Simulation summary

TASK gives an O vacancy–NH complex near the amorphous SiO₂/amorphous InGaZnO₄ interface (model 2) (0.5 Å from interface 1 on the amorphous InGaZnO₄ side) (remark: one site in one model; shallow levels aren't counted; the passivant doesn't stay bonded at the defect; includes a wider rearrangement of the stack; a more oxidized form may be more stable; a charge that is stable in HSE06 wasn't tried in r2SCAN) a stable charge with the Fermi level at the VBM of amorphous InGaZnO4 of 6 e.
TASK predicts that C replacing O near the interface of an amorphous HfO₂ layer on amorphous InGaZnO₄ (3.1 Å from interface 1 on the amorphous InGaZnO₄ side) (remark: one site in one model; shallow levels aren't counted; includes a wider rearrangement of the stack; its depth differs with its charge) has a stable charge with the Fermi level at the VBM of amorphous InGaZnO4 of 6 e and a stable charge with the Fermi level at the CBM of amorphous InGaZnO4 of 2 e.